DFT results

Mn5Ge(010) slab [Cmmm], Ge-terminated, with Mn beneath
functional: r2SCAN
work function: 4.07 eV

Ba2Cu2FeF12(010) slab [P-1], F-terminated, with F and BaCuF beneath
functional: r2SCAN
work function: 7.11 eV

Ca3Ir2C(131) slab [C2/c], Ca3IrC-terminated, with Ir beneath
functional: r2SCAN
work function: 3.05 eV

hexagonal RhB(10-10) slab, Rh-terminated, with 2 B beneath
functional: r2SCAN
work function: 4.37 eV

Y3Ag2Al3 [Cmcm], (001) surface, ending in Y over Ag
functional: r2SCAN
work function: 3.22 eV

Ca2Pt4P3 [I-4m2], (114) surface, ending in Pt over P
functional: r2SCAN
work function: 4.17 eV

YCuSi(10-10) slab [P6_3/mmc], terminated by half a layer of Y, with CuSi beneath
functional: r2SCAN
work function: 2.29 eV

BaRu2Ge2 [Fddd], (001) surface, ending in BaGe2 over 2 Ru
functional: r2SCAN
work function: 2.75 eV

Ti3GaC [Cmcm], (010) surface, ending in half a plane of Ga over 2 Ti
functional: r2SCAN
work function: 4.13 eV

YAu3Si2(010) slab [C2/m], YAu3Si2-terminated, with YAu3Si2 beneath
functional: r2SCAN
work function: 4.35 eV

double perovskite Sr2NiReO6(001) slab, Sr2O2-terminated, with NiReO4 beneath
functional: r2SCAN
work function: 2.15 eV

1T-ZrTe2(0001) slab, Te-terminated, with Zr beneath
functional: r2SCAN+rVV10
work function: 5.05 eV

ScAlGe(001) slab [Cmcm], ScGe-terminated, with Al beneath
functional: r2SCAN
work function: 4.09 eV

NbNi4Rh(100) slab [F-43m], Rh-terminated, with 2 Ni beneath
functional: r2SCAN
work function: 4.77 eV

Cu2FeSnS4 [P-42m], (111) surface, ending in 3 S over S
functional: r2SCAN
work function: 6.00 eV

Sc2MgSi2(110) slab [P4/mbm], Sc-terminated, with Si beneath
functional: r2SCAN
work function: 2.71 eV

WMn2B4(001) slab [Immm], Mn-terminated, with B beneath
functional: r2SCAN
work function: 3.49 eV

SrAuZn3(001) slab [I4mm], terminated by half a layer of Zn, with 2 Zn beneath
functional: r2SCAN
work function: 4.01 eV

RhBe [Pm-3m], (100) surface, ending in Rh over Be
functional: r2SCAN
work function: 4.28 eV

Ti2Rh6B(110) slab [Fm-3m], terminated by 2 Rh, with Ti2Rh2B beneath
functional: r2SCAN
work function: 4.32 eV

Ba2EuReO6(111) slab [Fm-3m], Ba-terminated, with 3 O beneath
functional: r2SCAN
work function: 2.43 eV

Ag2AuSiS4(110) slab [I-42m], S-terminated, with 2 Ag beneath
functional: r2SCAN
work function: 5.83 eV

NdOs2Si2(103) slab [I4/mmm], Os-terminated, with Si beneath
functional: r2SCAN
work function: 4.22 eV

SrCa2LaIr [P4/mmm], (110) surface, ending in SrLaIr over 2 Ca
functional: r2SCAN
work function: 2.81 eV

B1 ScAs(110) slab, ScAs-terminated, with ScAs beneath
functional: r2SCAN
work function: 4.20 eV

UFe8Al4(100) slab [I4/mmm], Al-terminated, with Fe beneath
functional: r2SCAN
work function: 4.30 eV

In4As3Te(001) slab [I-42m], AsTe-terminated, with 2 In beneath
functional: r2SCAN+rVV10
work function: 4.48 eV

TbPdIn(11-20) slab [P-62m], In-terminated, with 2 Tb beneath
functional: r2SCAN
work function: 3.37 eV

La3SnO3(001) slab [C2/m], Sn-terminated, with La beneath
functional: r2SCAN
work function: 4.20 eV

LaCuAl3 [I4mm], (101) surface, ending in Al over Cu
functional: r2SCAN
work function: 4.57 eV

VMo2S4 [C2/m], (001) surface, ending in half a plane of S over Mo
functional: r2SCAN
work function: 5.01 eV

InTe5(100) slab [Cm], Te-terminated, with Te and Te beneath
functional: r2SCAN+rVV10
work function: 5.03 eV